Calculated properties

Formula; Symmetry; Case; Theory; Remark; ³⁵Cl isotropic HFCC [MHz]; A_aniso(³⁵Cl) (A∥ = A_iso + 2A_aniso) [MHz]
diamond cubic silicon; Fd-3m; substitutional Cl dopant, charge +2, spin 1/2, about C2v symmetry, nucleus: Cl with 2 Si at 2.39 to 2.47 Å, part of the defect, 2.97 Å from the atom with the most spin; r²SCAN on HSE06 geometries; "the isotropic part lacks core polarization; in a test radical the isotropic part was over 25% off the all-electron value"; 249; -1.60
carbon (C); Fd-3m; substitutional Cl dopant, charge -2, spin 1/2, about Cs symmetry, nucleus: Cl with 3 C at 1.73 to 2.06 Å, part of the defect, 2.06 Å from the atom with the most spin; r²SCAN on HSE06 geometries; "the isotropic part lacks core polarization; in a test radical the isotropic part was over 25% off the all-electron value"; 272; 33.2